Formula, Symmetry, Functional, Result
ScZn2, P6/mmm, OFR2, cell volume per atom 17 Å3/atom
BaCoNiSb2, I-4m2, LAK, density of states within about 0.2 eV of the Fermi energy 0.544 states/eV per atom; electron spin polarization in an energy window around E_F -10.64 %; maximum spin magnetic moment on a single atom 1.769 Bohr magnetons